DFT results

amorphous SiO2 surface bearing 4.1 OH groups per nm², reaction O-H* + HfCpCl3 → O-Hf(C5H5)Cl2* + HCl (HfCpCl3 = trichloro(cyclopentadienyl)hafnium) at a full inhibitor layer of bis(dimethylamino)dimethylsilane (bound by SiMe2(NMe2)2 + H* → SiC4H12N* + C2H7N; 2.1 per nm²), less one molecule per cell,, 1.45 nm² cell by r2SCAN+rVV10 (remark: one patch of a glass that a learned potential made; the reference layer relaxed to a lower form; the slab has a lower form) => reacting H-Cl distance at the transition state 1.36 Å, reacting Hf-O distance at the transition state 2.05 Å, reacting O-H distance at the transition state 1.53 Å, reacting Hf-Cl distance at the transition state 2.99 Å
amorphous Al2O3 surface bearing 7.2 OH groups per nm², reaction O-H* + MoCl5 → O-MoCl4* + HCl at a full inhibitor layer of hexafluoroacetylacetone (enol) (bound by Hhfac + OH* → C5HO2F6* + H2O; 2.7 per nm²), less one molecule per cell,, 1.11 nm² cell by r2SCAN+rVV10 (remark: one patch of a glass that a learned potential made; the slab has a lower form) => reacting H-Cl distance at the transition state 1.50 Å, reacting Mo-O distance at the transition state 1.84 Å, reacting O-H distance at the transition state (shortest of 3) 0.98 Å, reacting O-H distance at the transition state (longest of 3) 2.08 Å, reacting Mo-Cl distance at the transition state 2.68 Å